First-principles data

At the r2SCAN+U+rVV10 level, TiSbO2 [Cmc2_1] shows an E_form of -2.43 eV per atom.
According to r2SCAN, the (11-20) facet of AgInS2 (silver indium sulfide) [R-3m] has a surface energy of 0.38 J/m2.
At the PBEsol level, CoTi2Se4 (cobalt titanium selenide) [C2/m] shows a B_0 of 82 GPa.
At the r2SCAN+U level, CoMoF5 [I-4] shows a calculated band gap of 3.68 eV.
According to r2SCAN, the Mn-Pt-Al compound Mn2PtAl [Pmn2_1] has an E_form of -0.64 eV per atom.
According to r2SCAN+rVV10, MnIn2Te3Se [Pmm2] has a net magnetic moment μ of 0.00 μB/atom.
At the r2SCAN level, NbO(PO4) [I-4m2] shows a net magnetic moment μ of 0.00 μB/atom.
At the B3LYP level, Rb5GeO3(NH)(NH2) [P-1] shows an E_form of -0.96 eV per atom.
According to r2SCAN+rVV10, PtWCl6 [Pmmm] has an E_form of -0.80 eV per atom.
According to PBEsol+DMFT at 600 K with a fixed double counting, Mn4C3N [P-6m2] (double counting: fixed, bands: pbesol, kelvin: 600) has a proportion of states on the magnetic ions at the poorer edge of the DMFT band gap, defined as 0 if the gap is absent or set by a broad band of 0.00 % and a site-averaged persistent magnetic moment μ_Mn in DMFT of 0.18 μB.
According to r2SCAN, CaLuCo2C2 (calcium lutetium cobalt carbide) [P-4m2] has a volume per atom of 15.2 Å³ per atom.
According to r2SCAN, Ba2ScOsO6 (barium scandium osmium oxide) [Fm-3m] has a volume per atom of 13.6 Å³ per atom.
At the PET-OMat, harmonic, on a structure that the potential relaxed and DFT didn't level, NiSi2O5 [P2/c] shows a wavenumber of the lowest-lying q = 0 optical phonon computed with an ML potential (negative for an unstable mode) of 81 1/cm, an ω_max(Γ) (MLIP, no LO-TO splitting) of 1149 1/cm, a MLIP-predicted frequency of the softest cell-doubling mode (negative for an unstable mode) of 58 1/cm, a most negative phonon frequency (MLIP, 0 if no imaginary modes) of 0 1/cm, a MLIP maximum phonon frequency of 1249 1/cm and a MLIP-predicted mean phonon wavenumber of 486 1/cm.
At the PBE0 level, Sr5Ca2Hf7(BO3)14 [R-3] shows a volume per atom of 11.9 Å³ per atom.
According to r2SCAN, ScGa4N5 [Pmn21] has an E_form of -0.90 eV per atom.
At the r2SCAN level, the (110) facet of CaPb2Cd5O8 (calcium lead cadmium oxide) [I4/mmm] shows a surface energy of 0.27 J/m2.
At the r2SCAN+rVV10 level, FeRuP3 (iron ruthenium phosphide) [C222_1] shows a crystal density of 5.79 g/cm3 and a cohesive energy per atom of 4.79 eV per atom.
At the r2SCAN level, Cs3AgO (cesium silver oxide) [P6_3/mmc] shows an E_form of -0.68 eV per atom.
At the r2SCAN level, the (111) facet of Cs-Ag-Au compound Cs4AgAu3 [Im-3m] shows a surface energy of 0.22 J/m2.
According to G₀W₀@r2SCAN, BaV2F12 (barium vanadium fluoride) [Fd-3] (start: r²SCAN) has a min. E_g^dir (G0W0, r2SCAN start) of 7.99 eV and a G₀W₀/r²SCAN gap difference E_g(direct) − E_g(fundamental) of 0.00 eV.
At the r2SCAN level, V4CoC4 (vanadium cobalt carbide) [I4/mmm] shows a volume per atom of 9.3 Å³ per atom.
According to r2SCAN, the (010) surface of Rb3Cu2O5 [Cmcm] has a surface energy of 0.14 J/m2.
According to r2SCAN+rVV10, KAu2As (potassium gold arsenide) [I-42d] has a net magnetic moment μ of 0.00 μB/atom.
At the r2SCAN+U level, CsFeO2 [Pbca] shows a calculated band gap of 3.70 eV.
At the r2SCAN level, V5Ni [Cmmm] shows a largest local moment of 0.97 μB, a saturation magnetisation μ_0M_s of 0.11 T and an absolute spin polarisation at the Fermi level of 19 %.
According to r2SCAN, Co2ZnSi (cobalt zinc silicide) [P4/mmm] has an E_form of -0.27 eV per atom.
At the r2SCAN+D4 level, the (021) facet of La4SbO4I [P-1] shows a surface energy of 0.75 J/m2.
At the DD-RSH-CAM with spin-orbit coupling level, Bi2O3 (bismuth oxide) [Fdd2] shows a calculated band gap of 3.64 eV. In experiments on Bi2O3 (phase not stated), the band gap is 2.8 eV (n-type electrode).
According to r2SCAN, TaVGe2 [Pbam] has a volume per atom of 15.2 Å³ per atom.
At the r2SCAN level, Cu9Ge (copper germanide) [P1] shows an E_form of 0.01 eV per atom.
According to r2SCAN+U, CrV2O6 (chromium vanadium oxide) [P4_2/mnm] has a largest local moment of 2.30 μB, a saturation magnetisation μ_0M_s of 0.53 T, an absolute spin polarisation at the Fermi level of 100 % and an energy advantage of parallel spin alignment over the best alternative arrangement of 34 meV per magnetic atom.
According to r2SCAN+rVV10, the (0001) facet of Sb2SiTe4 [R-3m] has a surface energy of 0.16 J/m2.